First-principles data

BEEF-vdW on rev-vdW-DF2 geometries run on adsorbate-free Ag(111) surface, ordered monolayer of the amine C10H6F17N (R-NH2 → RNH2*, R = 1H,1H,2H,2H-perfluorodecyl), Γ = 2.32 molecules nm⁻², 1/cell (remark: this kind of calculation missed its lab check; such changes were mostly too negative) finished: change in work function on coating = -0.84 eV
BEEF-vdW on rev-vdW-DF2 geometries run on adsorbate-free Al(111) surface, ordered monolayer of the alcohol C8H18O (R-OH → RO* + ½ H2, R = octyl), Γ = 4.84 molecules nm⁻², 1/cell (remark: this kind of calculation missed its lab check; such changes were mostly too negative; a thicker slab binds a little more weakly) finished: change in work function on coating = -2.22 eV
optB88-vdW on rev-vdW-DF2 geometries run on bare rutile TiO2(110), ordered monolayer of the carboxylic acid C7H6O2 (R-COOH → RCOO* + H*, R = phenyl, H* on a surface anion), 5.23 molecules per nm², 2 per cell (remark: this kind of calculation missed its lab check; sensitive to the slab's thickness; such changes were mostly too negative; not every molecule is bonded to the surface; protons moved, so the layer isn't quite the equation's product) finished: change in work function on coating (the step in the vacuum level, with no band bending) = -2.46 eV
r2SCAN+rVV10 on rev-vdW-DF2 geometries run on bare RuAl(110), ordered monolayer of the amine C6H7N (R-NH2 → RNH2*, R = phenyl), 3.99 molecules per nm², 2 per cell (remark: this kind of calculation missed its lab check; r2SCAN+rVV10's magnetism here may be an artefact; such changes were mostly too negative) finished: change in work function on coating = -2.00 eV
BEEF-vdW on rev-vdW-DF2 geometries run on bare hexagonal La2O3(0001), ordered monolayer of the amine C10H6F17N (R-NH2 → RNH2*, R = 1H,1H,2H,2H-perfluorodecyl), 3.74 molecules per nm², 2 per cell (remark: this kind of calculation missed its lab check; such changes were mostly too negative) finished: change in work function on coating (the step in the vacuum level, with no band bending) = -0.33 eV
rev-vdW-DF2 run on bare MgO(100), ordered monolayer of the thiol C8H18S (R-SH → RS* + H*, R = octyl, H* on a surface anion), 4.55 molecules per nm², 2 per cell (remark: this kind of calculation missed its lab check; such changes were mostly too negative; protons moved, so the layer isn't quite the equation's product) finished: change in work function on coating (the step in the vacuum level, with no band bending) = 0.69 eV
BEEF-vdW on rev-vdW-DF2 geometries run on bare Cu(100), ordered monolayer of the amine C6H7N (R-NH2 → RNH2*, R = phenyl), 3.94 molecules per nm², 2 per cell (remark: this kind of calculation missed its lab check; such changes were mostly too negative; not every molecule is bonded to the surface) finished: change in work function on coating = -1.06 eV
BEEF-vdW on rev-vdW-DF2 geometries run on adsorbate-free Pt(111) surface, ordered monolayer of the phosphonic acid C6H2F5O3P (R-PO(OH)2 → RPO3H* + ½ H2, R = pentafluorophenyl), Γ = 3.75 molecules nm⁻², 2/cell (remark: this kind of calculation missed its lab check; such changes were mostly too negative; includes a rearrangement of the surface) finished: change in work function on coating = -0.25 eV
r2SCAN+rVV10 on rev-vdW-DF2 geometries run on bare AlN(10-10) surface, ordered monolayer of the sulfonic acid C18H38O3S (R-SO3H → RSO3* + H*, R = octadecyl, H* on a surface anion), Γ = 2.59 molecules nm⁻², 2/cell (remark: this kind of calculation missed its lab check; such changes were mostly too negative) finished: change in work function on coating (the step in the vacuum level, with no band bending) = -0.27 eV
rev-vdW-DF2 run on adsorbate-free Ta(110) surface, ordered monolayer of the amine C10H6F17N (R-NH2 → RNH2*, R = 1H,1H,2H,2H-perfluorodecyl), Γ = 3.26 molecules nm⁻², 1/cell (remark: this kind of calculation missed its lab check; such changes were mostly too negative) finished: change in work function on coating = -1.25 eV
rev-vdW-DF2 run on clean wz-ZnO(10-10) surface, ordered monolayer of the phosphonic acid C11H26NO3P (R-PO(OH)2 → RPO3H* + H*, R = 11-aminoundecyl, H* on a surface anion), Γ = 2.39 molecules nm⁻², 2/cell (remark: this kind of calculation missed its lab check; such changes were mostly too negative; protons moved, so the layer isn't quite the equation's product) finished: change in work function on coating (the step in the vacuum level, with no band bending) = -0.10 eV
optB88-vdW on rev-vdW-DF2 geometries run on adsorbate-free W(110) surface, ordered monolayer of the carboxylic acid C13H23F3O2 (R-COOH → RCOO* + ½ H2, R = 12,12,12-trifluorododecyl), Γ = 4.72 molecules nm⁻², 1/cell (remark: this kind of calculation missed its lab check; such changes were mostly too negative; noisy by about 0.05 eV; a carboxylate has bent over, and binds through its carbon too) finished: change in work function on coating = 0.35 eV